DFT results

DFT-r2SCAN gives a neutral Pd vacancy (VPd) in Ca2Pd2Cu4P5 in I4/mmm (26-atom cell) an average outward displacement of the defect's nearest neighbors of -0.055 Å and a maximum host-atom displacement Δr_max of 0.065 Å.